r²SCAN+U predicts that ZnCoO₂ [P3m1] has a net spin moment of 0.00 μB/atom.

r²SCAN+U+rVV10 gives CsFe₁₂Si₁₆O₄₈ [P2] a volume of 12.8 Å^3/atom.

r²SCAN+U gives Li₂Mn₂F₇ [P-1] a ΔH_f of -2.94 eV/atom.

r²SCAN+rVV10 predicts that the (11-20) surface plane of NaSr₂CdSnBi [P3m1] has a specific surface energy of 0.70 J/m^2.

r²SCAN+U predicts that MnTcO3 [C2/c] has a bulk modulus of 163 GPa.

r²SCAN gives the (0001) surface plane of V₆WO₁₂ [R-3] a valence band maximum below the vacuum level of 5.05 eV.

r²SCAN+D4 gives HfZrPt₂GeSi [P2₁/m] a ΔH_f of -1.12 eV/atom.

r²SCAN+rVV10 predicts that Hf₂TeO₆ [P2₁/c] has a D_calc of 8.58 g/cm³, a decomposition energy (negative if stable) of 27 meV/atom and a crystal binding energy relative to isolated atoms of 6.59 eV/atom.

r²SCAN predicts that the (0 0 1) surface plane of MnTlAs [P4/nmm] has a valence band maximum below the vacuum level of 3.37 eV.

r²SCAN predicts that Mo₂FeAl₈ [C2/m] has a net spin moment of 0.00 μB/atom.

r²SCAN gives RbInGeCl₆ [P-1] a calculated band-gap energy of 3.47 eV.

r²SCAN+rVV10 predicts that Au2MoO4(CO2) [I-42m] has a calculated E_g^dir of 0.74 eV.

the RPA on the spins' coupling (on r²SCAN+U's orbitals) gives AgMo₃O₆(PO₄)₂ [P2₁/m] (remark: too small to rank the orders) a FM stabilisation energy in the random-phase approximation (RPA) of -1 meV per magnetic atom.

r²SCAN+rVV10 predicts that BiMoO₄ [C2/c] (spin-paired calculation) has a D_calc of 7.90 g/cm³, a crystal binding energy relative to isolated atoms of 5.11 eV/atom and a total density of states (TDOS) at E_F of 0.58 per eV per atom.

r²SCAN gives Mo2Mn4Ga3C3 [Cmcm] a net spin moment of 0.95 μB/atom.

HSE06 predicts that AgFe2SnC2O4F12 [C2/m] has a calculated band-gap energy of 3.15 eV.